First-principles data

Mg substituting for one Ru atom in the outermost plane of stepped Ru(10-15)
functional: BEEF-vdW on rescaled rev-vdW-DF2 geometries
remark: the same calculation in rev-vdW-DF2 missed its lab check on pure metals
substitution energy (Mg taken from solid Mg, Ru returned to solid Ru): -1.29 eV
segregation energy (from the like site 3.9 Å deep, negative if this site is favored): -1.70 eV

Pd in place of one Al atom 2.2 Å below the Al/Ir-terminated IrAl(110) surface
functional: r2SCAN+rVV10 on rescaled rev-vdW-DF2 geometries
remark: the same calculation in rev-vdW-DF2 missed its lab check on pure metals
substitution energy (Pd taken from solid Pd, Al returned to solid Al): 3.35 eV
segregation energy (from the like site 4.4 Å deep, negative if this site is favored): -0.11 eV

Ta in place of one Al atom 5.7 Å below the Al-terminated NiAl(100) surface
functional: rev-vdW-DF2
remark: this method missed its lab check on pure metals; the clean slab may be magnetic
substitution energy (Ta taken from solid Ta, Al returned to solid Al): 1.50 eV

gallium in place of an tungsten atom in amorphous W50Si20N30, site average
functional: RPBE on r2SCAN geometries
remark: not checked against measurements; a learned potential made the glass; the glass settled further at some sites
substitution energy (against bulk Ga and bulk W): 0.98 eV

Pt-substituted hexagonal MoSi2(10-11) (one Mo site, 1.7 Å below the Si-terminated surface)
functional: BEEF-vdW on rescaled rev-vdW-DF2 geometries
remark: the same calculation in rev-vdW-DF2 missed its lab check on pure metals
substitution energy (Pt taken from solid Pt, Mo returned to solid Mo): 0.50 eV
segregation energy (from the like site 4.6 Å deep, negative if this site is favored): -0.84 eV

substitutional H at a top-layer Co site of the Co/Si-terminated CoSi2(110) surface, H at the side of the vacancy, vacancy formation included
functional: BEEF-vdW on rescaled rev-vdW-DF2 geometries
remark: the same calculation in rev-vdW-DF2 missed its lab check on pure metals
substitution energy (H taken from gaseous ½ H2, Co returned to ferromagnetic solid Co): 1.15 eV
segregation energy (from the like site 3.8 Å deep, negative if this site is favored): -1.36 eV

substitutional Mg on one Si site 5.3 Å below the Si-terminated ZrSi2(021) surface, lattice constants c < a < b
functional: RPBE on rescaled rev-vdW-DF2 geometries
remark: the same calculation in rev-vdW-DF2 missed its lab check on pure metals
substitution energy (Mg taken from solid Mg, Si returned to solid Si): 1.20 eV

Sc_Si defect 0.5 Å beneath the Si/Ti-terminated (131) surface of C54 TiSi2, cell edges a₀ < b₀ < c₀, Sc sits off the site in the optimized structure
functional: RPBE on rescaled rev-vdW-DF2 geometries
remark: the same calculation in rev-vdW-DF2 missed its lab check on pure metals; a host atom moved far off its site
substitution energy (Sc taken from solid Sc, Si returned to solid Si): -0.28 eV
segregation energy (from the like site 4.6 Å deep, negative if this site is favored): -1.37 eV

vanadium in place of an palladium atom in amorphous Pd80Si20, site average
functional: PBEsol on r2SCAN geometries
remark: not checked against measurements; a learned potential made the glass
substitution energy (against bulk V and bulk Pd): 0.46 eV

Pd in place of one Si atom 4.1 Å below the Si-terminated NbSi2(10-12) surface
functional: rev-vdW-DF2
remark: this method missed its lab check on pure metals
substitution energy (Pd taken from solid Pd, Si returned to solid Si): 1.39 eV

titanium in place of an palladium atom in amorphous Pd80Si20, site average
functional: PBEsol on r2SCAN geometries
remark: not checked against measurements; a learned potential made the glass
substitution energy (against bulk Ti and bulk Pd): -0.96 eV

ε-TaN(10-11), N-terminated, with one N at 0.8 Å depth replaced by Cu, relaxed Cu position: off-site
functional: r2SCAN+rVV10 on rescaled rev-vdW-DF2 geometries
remark: the same calculation in rev-vdW-DF2 missed its lab check on pure metals
substitution energy (Cu taken from solid Cu, N returned to gaseous NH3 minus 3/2 H2): 2.13 eV
segregation energy (from the like site 4.8 Å deep, negative if this site is favored): -4.86 eV

Sn on Zr's site in amorphous Zr41Si11N48, mean over sites
functional: PBEsol on r2SCAN geometries
remark: not checked against measurements; a learned potential made the glass
substitution energy (against bulk Sn and bulk Zr): 4.28 eV

Sc_Al in the topmost plane of θ-CuAl2(001) (Al termination)
functional: rev-vdW-DF2
remark: this method missed its lab check on pure metals; run without spin, though it may be magnetic
substitution energy (Sc taken from solid Sc, Al returned to solid Al): -0.67 eV
segregation energy (from the like site 4.7 Å deep, negative if this site is favored): 0.12 eV

substitutional H on the Rh site 0.5 Å below the Si-terminated (011) surface of MnP-type RhSi, b < a < c setting, H off-centre in the vacancy, vacancy formation included
functional: rev-vdW-DF2
remark: this method missed its lab check on pure metals; metastable, as the impurity lies lower away from the site
substitution energy (H taken from gaseous ½ H2, Rh returned to solid Rh): 1.87 eV
segregation energy (from the like site 3.3 Å deep, negative if this site is favored): -0.85 eV

Pd in place of one Ni atom in the top plane of the ferromagnetic Ni(111) surface
functional: RPBE on rescaled rev-vdW-DF2 geometries
remark: the same calculation in rev-vdW-DF2 missed its lab check on pure metals
substitution energy (Pd taken from solid Pd, Ni returned to ferromagnetic solid Ni): -0.28 eV
segregation energy (from the like site 4.0 Å deep, negative if this site is favored): -0.50 eV

S substituted for one N atom 2.1 Å below the TiN(100) surface
functional: rev-vdW-DF2
remark: this method missed its lab check on pure metals
substitution energy (S taken from gaseous H2S minus H2, N returned to gaseous NH3 minus 3/2 H2): 2.80 eV
segregation energy (from the like site 4.3 Å deep, negative if this site is favored): 0.22 eV

Ga on Ru's site in amorphous Ru50Zr50, mean over sites
functional: DFT-r2SCAN
remark: not checked against measurements; a learned potential made the glass
substitution energy (against bulk Ga and bulk Ru): -0.63 eV

V on Ru's site in amorphous Ru72B28, mean over sites
functional: RPBE on r2SCAN geometries
remark: not checked against measurements; a learned potential made the glass
substitution energy (against bulk V and bulk Ru): -1.10 eV

one niobium atom incorporated on the aluminum sublattice of RhAl at 2.2 Å below the Al/Rh-terminated (110) face
functional: BEEF-vdW on rescaled rev-vdW-DF2 geometries
remark: the same calculation in rev-vdW-DF2 missed its lab check on pure metals
substitution energy (Nb taken from solid Nb, Al returned to solid Al): 1.40 eV
segregation energy (from the like site 4.3 Å deep, negative if this site is favored): -0.46 eV

Sc in place of one Ta atom 1.2 Å below the Si-terminated TaSi2(10-12) surface
functional: RPBE on rescaled rev-vdW-DF2 geometries
remark: the same calculation in rev-vdW-DF2 missed its lab check on pure metals
substitution energy (Sc taken from solid Sc, Ta returned to solid Ta): -0.35 eV
segregation energy (from the like site 4.2 Å deep, negative if this site is favored): -0.87 eV

Rh-substituted Cu(111) (one host atom replaced in the top layer)
functional: r2SCAN+rVV10 on rescaled rev-vdW-DF2 geometries
remark: the same calculation in rev-vdW-DF2 missed its lab check on pure metals
substitution energy (Rh taken from solid Rh, Cu returned to solid Cu): 0.10 eV
segregation energy (from the like site 4.1 Å deep, negative if this site is favored): 0.20 eV

potassium in place of an nickel atom in amorphous Ni50Ta50, site average
functional: RPBE on r2SCAN geometries
remark: not checked against measurements; a learned potential made the glass; only 2 sites gave a value
substitution energy (against bulk K and bulk Ni): 6.35 eV

substitutional Rh at the Ti site 0.4 Å below the Si/Ti-terminated TiSi(210) surface, lattice constants b < c < a
functional: rev-vdW-DF2
remark: this method missed its lab check on pure metals
substitution energy (Rh taken from solid Rh, Ti returned to solid Ti): -0.06 eV
segregation energy (from the like site 5.1 Å deep, negative if this site is favored): -1.28 eV